Computed values

| Compound | Symmetry | Case | Method | Result |
|---|---|---|---|---|
| orthorhombic ScFeIr | Imma | 193Ir Mössbauer spectroscopy | r2SCAN | isomeric shift of iridium referred to Ir metal 1.43 mm/s |
| orthorhombic TiIrPd | Cmcm | 193Ir Mössbauer spectroscopy | r2SCAN | isomeric shift of iridium referred to Ir metal 1.01 mm/s |
| tetragonal Y2IrGe2 | P4/mbm | 193Ir Mössbauer spectroscopy | r2SCAN | isomeric shift of iridium referred to Ir metal -0.50 mm/s |
| tetragonal TiNiIr2 | P4/mmm | 193Ir Mössbauer spectroscopy | r2SCAN | isomeric shift of iridium referred to Ir metal 1.03 mm/s |
| cubic RhIrAl2 | Fm-3m | 193Ir Mössbauer spectroscopy | r2SCAN | isomeric shift of iridium referred to Ir metal -0.36 mm/s; quadrupole splitting (QS) at the Ir site 0.00 mm/s |
| tetragonal IrPtGa2 | P4/mmm | 193Ir Mössbauer spectroscopy | r2SCAN | isomeric shift of iridium referred to Ir metal -0.80 mm/s |
| rhombohedral Sr2IrCu | R3m | 193Ir Mössbauer spectroscopy | r2SCAN+rVV10 | isomeric shift of iridium referred to Ir metal 1.74 mm/s |
| tetragonal NiIr2 | I4/mmm | 193Ir Mössbauer spectroscopy | r2SCAN | isomeric shift of iridium referred to Ir metal 0.37 mm/s |
| orthorhombic NiRh14Ir | Amm2 | 193Ir Mössbauer spectroscopy | r2SCAN | isomeric shift of iridium referred to Ir metal 0.77 mm/s |
| tetragonal Ta3Rh2Ir | P4/mmm | 193Ir Mössbauer spectroscopy | r2SCAN | isomeric shift of iridium referred to Ir metal 0.94 mm/s |
| monoclinic Sc8IrZn2 | C2/m | 193Ir Mössbauer spectroscopy | r2SCAN | isomeric shift of iridium referred to Ir metal 2.45 mm/s |
| monoclinic SnIrTe | P21/c | 193Ir Mössbauer spectroscopy | r2SCAN | isomeric shift of iridium referred to Ir metal -0.87 mm/s |
| FeCo2Ir | P4/mmm | 193Ir Mössbauer spectrum | r2SCAN | isomeric shift of iridium referred to Ir metal 0.52 mm/s |
| monoclinic IrPd3B2 | C2/m | 193Ir Mössbauer spectroscopy | r2SCAN | isomeric shift of iridium referred to Ir metal 0.27 mm/s |
| tetragonal ScTiIrGa | P4mm | 193Ir Mössbauer spectroscopy | r2SCAN | isomeric shift of iridium referred to Ir metal 1.27 mm/s |
| monoclinic Mg8Ir2Zn | C2/m | 193Ir Mössbauer spectroscopy | r2SCAN | isomeric shift of iridium referred to Ir metal 0.48 mm/s |
| FeIr4Ga3 | P4/mmm | 193Ir Mössbauer spectrum | r2SCAN | isomeric shift of iridium referred to Ir metal -1.04 mm/s |
| BaIr2Ga3 | Cmcm | 193Ir Mössbauer spectrum | r2SCAN | isomeric shift of iridium referred to Ir metal -0.31 mm/s |
| orthorhombic Sr2MgIr2Ga | Ibam | 193Ir Mössbauer spectroscopy | r2SCAN | isomeric shift of iridium referred to Ir metal 1.46 mm/s |
| tetragonal Ir4Zn3Ga | I4/mmm | 193Ir Mössbauer spectroscopy | r2SCAN | isomeric shift of iridium referred to Ir metal -1.21 mm/s |
| monoclinic Ag3IrF6 | P21/c | 193Ir Mössbauer spectroscopy | r2SCAN | isomeric shift of iridium referred to Ir metal -3.12 mm/s |
| orthorhombic TiV2Ir | Ama2 | 193Ir Mössbauer spectroscopy | r2SCAN | isomeric shift of iridium referred to Ir metal 2.28 mm/s |
| orthorhombic NbNi2Ir | Pmmn | 193Ir Mössbauer spectroscopy | r2SCAN | isomeric shift of iridium referred to Ir metal 1.31 mm/s |
| Mg2IrAl3 | P63/mmc | 193Ir Mössbauer spectrum | r2SCAN | isomeric shift of iridium referred to Ir metal 0.27 mm/s |
| orthorhombic Hf2RhIr | Cmcm | 193Ir Mössbauer spectroscopy | r2SCAN | isomeric shift of iridium referred to Ir metal 1.16 mm/s |
| Rh3IrSn4 | Pm | 193Ir Mössbauer spectrum | r2SCAN | isomeric shift of iridium referred to Ir metal -0.36 mm/s |
| tetragonal Sc2IrPt | P4/mmm | 193Ir Mössbauer spectroscopy | r2SCAN | isomeric shift of iridium referred to Ir metal 1.23 mm/s |
| tetragonal Fe2IrPt | P4/mmm | 193Ir Mössbauer spectroscopy | r2SCAN | isomeric shift of iridium referred to Ir metal 0.61 mm/s |
| Ti12IrIn3 | P4/mmm | 193Ir Mössbauer spectrum | r2SCAN | isomeric shift of iridium referred to Ir metal 2.02 mm/s |
| Sc2Ir2Ga | Immm | 193Ir Mössbauer spectrum | r2SCAN | isomeric shift of iridium referred to Ir metal 1.32 mm/s |
| Y2NiIrZn | Imm2 | 193Ir Mössbauer spectrum | r2SCAN | isomeric shift of iridium referred to Ir metal 1.70 mm/s |
| tetragonal CaIrPtAl2 | P4/nmm | 193Ir Mössbauer spectroscopy | r2SCAN | isomeric shift of iridium referred to Ir metal 0.38 mm/s |